Calculated properties

HZO (HfZrO4) (P21, monoclinic), Li_Hf, an ordered alloy by HSE06 (remark: the host's gap may be too narrow) → (3-/-) thermodynamic transition level above the valence band edge 1.72 eV, (3-/-) thermodynamic transition level below the conduction band edge 4.01 eV
extra Y atom in amorphous sp²-bonded BN, mean over cells' lowest sites by r²SCAN+rVV10 on r²SCAN geometries (remark: not checked against measurements; the glass is a bond-switching model; a charge between them is left out, as it didn't stay on the guest) → (+/3+) thermodynamic transition level above the valence band edge 0.46 eV
orthorhombic antimony(III) selenide, Cl_i by HSE06 (remark: a lower state may be missing; the guest may have taken a host atom's site; this method missed its lab check) → (+/3+) thermodynamic transition level above the valence band edge 0.38 eV, (+/3+) thermodynamic transition level below the conduction band edge 1.06 eV, (-/+) thermodynamic transition level above the valence band edge 0.76 eV, (-/+) thermodynamic transition level below the conduction band edge 0.68 eV
zinc-blende SiGe (F-43m), P on Si's site next to a vacancy of Si, an ordered alloy, net spin 0 μB at charge +1 and 1 μB at charge 0 by r2SCAN (remark: the same atoms are lower as another defect; the spin is unsure; this method missed its lab check) → (0/+) thermodynamic transition level above the valence band edge 0.03 eV, donor ionization energy (0/+) 0.75 eV
C-type yttrium(III) oxide, Al_Y, on the Y site with 6 O neighbours at a mean 2.28 Å, net spin 1 μB at charge +1 and 0 μB at charge 0 by r2SCAN (remark: this method missed its lab check) → (0/+) thermodynamic transition level above the valence band edge 0.23 eV, donor ionization energy (0/+) 4.44 eV
m-hafnium dioxide, Si_Hf-Ti_Hf pair, in its lowest form at each charge by DD-r²SCAN (remark: its two charges lie on unlike sites or axes; not checked against measurements) → acceptor ionization energy (-/0) 4.04 eV, dε(0/-1)/dP, referenced to the VBM 27 meV/GPa, rate of change with pressure of E_C − E_T for the (0/-1) level -19 meV/GPa
alpha-AlF3 (R-3c), Sc on Al's site by G0W0 from r²SCAN + r²SCAN relaxation energies (remark: less sure for a partly filled d or f shell; the host's gap may be too narrow; not converged with the cell's size; not checked against measurements) → acceptor ionization energy (-/0) 12.11 eV
sapphire (aluminium oxide), C_O-Zr_Al pair, in its lowest form at each charge by r2SCAN (remark: not checked against measurements) → acceptor ionization energy (-/0) 3.83 eV, dε(0/-1)/dP, referenced to the VBM 12 meV/GPa, rate of change with pressure of E_C − E_T for the (0/-1) level 38 meV/GPa
wurtzite aluminum nitride (P63mc, hexagonal), Mg_Al-S_N pair, in its lowest form at each charge by DD-r²SCAN (remark: not checked against measurements) → (0/+) thermodynamic transition level above the valence band edge 0.79 eV, dε(+1/0)/dP, referenced to the VBM -2 meV/GPa, rate of change with pressure of E_C − E_T for the (+1/0) level 46 meV/GPa
α-quartz SiO2 (P3221), Ge on Si's site next to a vacancy of O, net spin 1 μB at charge +1 and 0 μB at charge 0, in a metastable form at charge +1 by DD-r²SCAN (remark: one charge is never the lowest (negative U)) → (0/+) thermodynamic transition level above the valence band edge 3.48 eV, donor ionization energy (0/+) 7.10 eV
zinc blende indium(III) phosphide, Sn_In-H_i pair, in its lowest form at each charge by r2SCAN (remark: the pair may not be bound) → (0/2+) thermodynamic transition level above the valence band edge 0.49 eV, dε(+2/0)/dP, referenced to the VBM -25 meV/GPa, rate of change with pressure of E_C − E_T for the (+2/0) level 111 meV/GPa
As on S's site in free-standing monolayer 1T-PtS2 by HSE06 (remark: a charge is only barely stable; such values missed their lab check) → (0/+) thermodynamic transition level above the valence band edge 0.11 eV, donor ionization energy (0/+) 2.58 eV, vacuum-aligned ε(+1/0) -6.91 eV